Simulation summary

r2SCAN+rVV10 gives tetragonal BiLiOSe (P4/nmm) a calculated E_g^dir of 1.752 eV.